At the PBEsol + Boltzmann transport with a constant mean free path level, LiGa (Fd-3m) (r2SCAN structure) (remark: the same calculation in r2SCAN missed its lab check; may not be converged) shows a low-field Hall coefficient R_0 at T = 295 K of -7.41 ×10⁻¹⁰ m³/C.
According to hybrid DFT (HSE06), the Si(F) defect in fluorite CaF2 (remark: an unsure finite-size correction; the host's gap may be too narrow) has a trap level E_t − E_v (+5/+3) of 4.50 eV and a trap depth E_c − E_t (+5/+3) of 4.94 eV.
At the rev-vdW-DF2//r2SCAN+rVV10 level, the reaction O-H* + AlMe2(OiPr) → O-AlMe(OiPr)* + CH4 (AlMe2(OiPr) = isopropoxodimethylaluminium) at a full inhibitor layer of acetic acid (bound by AcOH + OH* → C2H3O2* + H2O; 3.4 per nm²) on amorphous SiO2 with 4.1 OH per 100 Å² of surface (1.45 nm² periodic slab model) (remark: not checked against measurements; one patch of a glass that a learned potential made; the separated products may be too high; the slab has a lower form) shows an overall reaction energy, separated reactants to separated products of -2.21 eV.
According to DFT (PBEsol), a substrate-free layer, 0.49 nm thick, parallel to the (110) plane of Co (Fm-3m) (4 monolayers) (remark: this method missed its lab check on elements' work functions) has a work function Φ of 4.49 eV.
According to a collision-limit estimate on ωB97M-V//PBE0-D3(BJ) with Lindemann falloff, the gas-phase reaction AlH2(CH3CH(CH3)O) → AlH2(CH3CHO) + CH3 (remark: not checked against measurements) has a log10 of the upper-bound rate coefficient in s⁻¹ (300 °C, 100 Pa N2 buffer gas) of -12.9.
According to DFT (r2SCAN), a Ga atom (bonded to 4 O; 2.75 Å from the defect) at interstitial H (charge -1; as a hydroxyl; nearest metals Zn at 2.5 Å, Ga at 2.8 Å, In at 2.8 Å, In at 3.0 Å and In at 3.0 Å) in amorphous In-Ga-Zn oxide (In:Ga:Zn = 2:1:1) (remark: not checked against measurements; a learned potential made the glass; it may ionize in a larger cell; metals trap two of the electrons, and in HSE06 such forms are almost never as stable as charge +1; without the cell's charged background, about 0.2 eV higher per unit of positive charge; with the core hole its sign may differ) has an initial-state Ga 1s core-level binding energy shift relative to the Ga average in the defect-free film of 0.38 eV and a defect-induced initial-state shift in the Ga 1s binding energy of the same atom of 0.13 eV.
According to hybrid DFT (HSE06), Zr5SiSb3 (P63/mcm) (r2SCAN structure) has a ballistic-limit conductance per cross-sectional area, current crossing the (0001) plane of 0.335 ×10¹⁵ S/m², a ballistic-limit conductance per cross-sectional area, current crossing the (10-10) plane of 0.225 ×10¹⁵ S/m², a ballistic-limit conductance per cross-sectional area, current crossing the (11-20) plane of 0.225 ×10¹⁵ S/m² and a ballistic-limit conductance per cross-sectional area, current crossing the (10-11) plane of 0.294 ×10¹⁵ S/m².
According to r2SCAN+rVV10//rev-vdW-DF2, the reaction MoCp(CO)2* → MoCp(CO)* + CO* on Mo(321) (remark: this method puts whole depositions too far uphill) has a ΔE of reaction with adsorbates at infinite separation of -0.35 eV.
According to transition-state theory on r2SCAN+rVV10, the reaction O-H* + Hf(NEtMe)4 → O-Hf(NEtMe)3* + HNEtMe (Hf(NEtMe)4 = tetrakis(ethylmethylamido)hafnium) on OH-covered wurtzite CoO(0001) (5.7 bridging OH/nm²) as a model for the native oxide on Co (at a gas pressure of 10 Pa, in a 1.40 nm² simulation cell) (remark: this method missed its lab check on sticking probabilities; includes a rearrangement of the surface) has a log10 of net reaction events per site per second at 150 °C, disregarding competing reactions of 4.1, a log10 of net reaction events per site per second at 250 °C, disregarding competing reactions of 4.1, a log10 of net reaction events per site per second at 350 °C, disregarding competing reactions of 4.0 and a log10 of net reaction events per site per second at 450 °C, disregarding competing reactions of 4.0.
At the rev-vdW-DF2 level, 5L-WS2 in the AbA/BaB/AcA/BaB/AbA stacking configuration (bottom-up stacking notation, uppercase anions) (remark: not checked against measurements) shows an interplanar spacing across the van der Waals gap between layers 1 and 2 from the bottom of 3.056 Å, an interplanar spacing across the van der Waals gap between layers 2 and 3 from the bottom of 3.050 Å, an interplanar spacing across the van der Waals gap between layers 3 and 4 from the bottom of 3.050 Å and an interplanar spacing across the van der Waals gap between layers 4 and 5 from the bottom of 3.056 Å.
According to transition-state theory on rev-vdW-DF2//r2SCAN+rVV10, the reaction [C6H6N]* + MoCl5 → Cl* + [C6H6N]MoCl4 at a full inhibitor layer of aniline (bound by aniline + OH* → C6H6N* + H2O; 3.9 per nm²), less one molecule per cell, on amorphous Ta2O5 with 4.7 OH per 100 Å² of surface (at a gas pressure of 10 Pa, in a 1.27 nm² simulation cell) (remark: not checked against measurements; an unconfirmed saddle; one patch of a glass that a learned potential made; the slab has a lower form; with estimated vibrations) has a log10 of the reaction probability at 400 °C of -4.5.
According to HSE06 ΔSCF on r2SCAN+rVV10 geometries, a surface Zr atom (bonded to 7 O, and to N of the adsorbate; 1.2 Å below the adsorbate-free surface's top heavy atom) beside the adsorbed product of the step O-H* + SiH2(NEt2)2 → O-SiH2(NEt2)* + HNEt2 on hydroxylated m-ZrO2(-111) at a bridging OH coverage of 4.5 nm⁻² (adsorbate coverage of 0.75 per nm²) (remark: its lab check passed, but had no case like this; the product may have lower forms; less sure for a transition metal in a compound) has an E_B(Zr 3d5/2) − E_B(substrate Zr 3d5/2) of 0.44 eV.